Calculated properties

single gas-phase pair of neutral V and Cd atoms, state: lowest found, energy reference: free atoms by scalar-relativistic ωB97M-V (remark: not checked against measurements) => interaction energy (2 Å apart) 2.977 eV, interaction energy (2.2 Å apart) 1.164 eV, interaction energy (2.4 Å apart) 0.324 eV, interaction energy (2.6 Å apart) -0.026 eV
one adsorbed Rh atom at an A-type step (square microfacet) of Rh(111) with an alternating Rh–Ti step edge by transition-state theory on r2SCAN+rVV10 with PBEsol's prefactor (remark: this method missed its lab check on barriers; the program warned about an electronic state; the slab's magnetism may be an artefact; the added element's arrangement is assumed) => rate per path of hopping along the step's foot (25 °C) 0.015 s⁻¹, rate per path of hopping along the step's foot (100 °C) 12 s⁻¹, rate per path of hopping along the step's foot (250 °C) 23000 s⁻¹, rate per path of hopping along the step's foot (400 °C) 1.6e+06 s⁻¹
perovskite polymorph of SrTiO₃, (111) film clamped to the lattice of SrVO3, space group P-1, pseudocubic axes a ≤ b ≤ c, single domain at 0 K and fixed strain by LDA (remark: the same calculation in r2SCAN+rVV10 missed its lab check; omits the quantum motion that keeps real SrTiO3 non-polar) => permittivity between fields of ±1 MV/cm (normal to the film) 176, polarization induced by 1 MV/cm (normal to the film) 15.47 μC/cm², energy density stored at 1 MV/cm (normal to the film) 6.89 J/cm³
ZrHfO₄ in Pc, point defect Pt_{Hf}, total magnetization (μB): 1 for q = +1, 0 for q = 0 by HISS (remark: this method missed its lab check) => transition level above valence band (+1/0) 1.45 eV, transition level below conduction band (+1/0) 5.04 eV
Al₇BN₈ in Cm, point defect Mo_{Al}, alloy with ordered site occupancy, 4b crystallographic site with 4 adjacent nitrogen atoms, 1.90 Å away on average by DD-RSH-CAM => distance from the Mo atom to its nearest neighbour, N (charge -3) 2.12 Å, displacement of the Mo atom from the lattice site (charge -3) 0.34 Å
hydroxylated anatase TiO₂(001) slab with 4.7 terminally bound OH per nm² of surface, surface O atom (bonded to Ti; accepting an H bond from N, accepting 2 H bonds from O; 0.2 Å below the adsorbate-free surface's top heavy atom) beside reacted NH3 (turned into NH4 (with H from the slab, with no bond to the surface)), 0.78 nm⁻² coverage by PBEsol ΔSCF on r2SCAN+rVV10 geometries (remark: the real surface's full reconstruction is left out; other products may be lower) => core-level O 1s binding energy (from the vacuum level of the adsorbate-free surface, calibrated to one measured line) 535.45 eV, core-level O 1s binding-energy shift (relative to the substrate's own line) -0.24 eV
uncovered monoclinic ZrO₂ (1̄11), etch step CH3F(g) → CH3 (on 1 O) + F (on 1 Zr) (CH3F breaking its C-F bond), 1.33 nm² supercell by r2SCAN+rVV10 => F-C distance at the transition state (a bond that the reaction breaks) 1.94 Å, lower bound on the transition state's imaginary frequency 585 cm-1
AlAu in P2₁/m, single Au self-diffusion hop by the vacancy mechanism, hop of 3.43 Å from Au Wyckoff position 2e (closest atom Al, 2.61 Å away) to a symmetry-equivalent position, Δr = (0, -1, 0) in reduced coordinates of the β = 92° cell by RPBE (remark: not checked against measurements; may depend on the cell's size) => energy barrier 1.23 eV
amorphous indium gallium zinc oxide with an atomic ratio of In:Ga:Zn = 1:3:6, Zn atom (bonded to 4 O; 2.79 Å from the defect) at interstitial H (charge -1; as a hydroxyl; nearest metals Zn at 2.5 Å, Zn at 2.5 Å, Zn at 2.6 Å, Zn at 2.8 Å and Zn at 3.0 Å) by HSE06 on r2SCAN geometries (remark: such values missed their lab check; a learned potential made the glass; it may ionize in a larger cell; metals trap two of the electrons, and in HSE06 such forms are almost never as stable as charge +1) => quadrupole coupling C_Q of ⁶⁷Zn 34.0 MHz
interstitial Ru in amorphous SiBCN containing 8% H, charge -1 e, most stable site in each amorphous cell, cell-averaged by r2SCAN (remark: the glass is a bond-switching model; the guest binds to a flaw of the glass in some cells) => Bader charge of Ru -0.03 e, net spin moment 1 μB
diamond cubic Si in Fd-3m, N on Si's site next to Sb on Si's site, charge 0, C3v symmetry, local vibrational mode: the only one, 2-fold degenerate by r2SCAN => share of the mode's kinetic energy (on the defect's N) 0.79, share of the mode's kinetic energy (on a Si 1.83 Å from the defect's N, the higher in share of 2 such) 0.07, share of the mode's kinetic energy (on a Si 1.83 Å from the defect's N, the lower in share of 2 such) 0.07, share of the mode's kinetic energy (on a Si 1.84 Å from the defect's N) 0.07
Ru at the coincidence-site-lattice (CSL) interface of Cu(111) and trigonal Ta₂N(0001) with Ta termination, one solute atom per 0.72 nm², with Ta₂N strained -1.2% and -1.2% to fit a 13:9 surface-cell match at 13.9° rotation by RPBE (remark: the same calculation in r2SCAN missed its lab check; an idealized interface, with no sites tried inside the Ta2N; the conductor would break within itself first) => Rice-Wang change in the work of separation per solute atom (negative if embrittling) (solute on the Cu fracture surface) 0.86 eV
HCHO on α-cristobalite SiO₂(101) with 2.4 trimethylsiloxy and 2.4 OH groups per nm², intact molecule, surface coverage 0.61 nm^-2 by HSE06-D3//r2SCAN+rVV10 (remark: not checked against measurements; distant slab atoms move, so it may depend on the cell's size; one of several forms of this termination; at best metastable, as a reacted form is lower in r2SCAN+rVV10) => adsorption energy (negative if bound) -0.57 eV
(111)-oriented CoSi₂ with a bare surface ending in the atomic planes Si, Co, Si, Cl atom (bonded to Si and Co of the surface) of reacted SiMeCl3 (split into CH3Cl2Si (on Co and Si) and Cl (on Co and Si)), 0.91 nm⁻² coverage by PBEsol ΔSCF on r2SCAN+rVV10 geometries (remark: its lab check passed, but had no case like this; other products may be lower) => core-level Cl 2p3/2 binding energy (from the Fermi level, calibrated to one measured line) 198.94 eV
reaction Ru(CH2CHCHCH2)(CO)3(g) + 3 CH3OH(g) → Ru(s) + CH2CHCHCH2(g) + 6 HCHO(g) by RPBE//rev-vdW-DF2 (remark: this method missed its lab check, putting depositions too far uphill) => electronic reaction energy 4.64 eV, reaction free energy with each gas at 1 bar (200 °C) 2.02 eV, reaction free energy with each gas at 1 bar (300 °C) 1.57 eV, reaction free energy with each gas at 1 bar (400 °C) 1.14 eV
CuAl2 in I4/mcm, dissolved Ni, rich limits set by the pure elements or spontaneous vacancies, ignoring other compounds by PBEsol on r2SCAN geometries (remark: the same calculation in r2SCAN missed its lab check) => equilibrium activation energy of diffusion by Al vacancies, from its most stable site (Cu-rich) 2.93 eV, equilibrium activation energy of diffusion by Al vacancies, from its most stable site (Al-rich) 3.97 eV